Simulation summary

When gaseous Co(Me-amd)(HCOO) (Me-amd: N,N'-dimethylacetamidinate) is calculated with PW6B95-D3(BJ)//ωB97X-D3(BJ), the quartet-to-doublet spin-state energy difference, E_doublet − E_quartet is 34.5 kJ/mol.